Simulation summary

We ran DFT-r2SCAN on a Sc atom occupying a Ga lattice site in wurtzite GaN (charge 0, atom: Ga with 4 N at 1.94 to 1.97 Å, 5.1 Å from the defect) and found that its Bader charge of Ga (ground state) is 1.61 e and its change in the Bader charge of Ga (from the perfect crystal) is 0.00 e.